Crystal  Symmetry  Case  measured  Method  Remark  Result
TiW3Al2C2  P-3m1  oxygen substituting for carbon (O_{C}) (site 1 of 3), O doping level: 8.33%  -  PBEsol  -  DOS within ~0.4 eV of EF 0.492 states/eV per atom
diamond cubic Si(111) surface  -  hydrogen-terminated film, 18.8 Å thick  bulk Si (Fd-3m): smallest direct gap 3.4 eV (298 K, at Γ)  LDA  -  theoretical minimum direct energy gap 1.663 eV
Yb4SeS3  Pm-3m  -  -  r2SCAN+rVV10  -  conduction-band effective mass 0.34 m₀
HfZrCl8  P2  -  -  PET-OMat-S (machine-learned potential)  doubtful: it includes the strain energy of another functional's geometry  E_mix (ref. HfCl4 and ZrCl4, both P2/c) -0.522 meV/atom
GaAl4P5(100) surface  Imm2  3.9 Å thick film  -  r2SCAN  -  ⟨dNN⟩ 2.280 Å; extent of the slab's atomic coordinates along the surface normal 2.287 Å; shortest interatomic distance d_min 2.274 Å
W2MoGeSi5  Cm  -  -  r2SCAN+SOC  -  DOS within ~0.2 eV of EF 0.074 states/eV per atom
TaNbC2  P4/mmm  -  -  PBEsol  -  bulk modulus B 336 GPa
GeSi2N4  P21/m  (100) surface, 13.5 Å film  -  PBEsol+D3(BJ)  doubtful: it includes the strain energy of another functional's geometry  surface energy per unit area 2.48 J m⁻²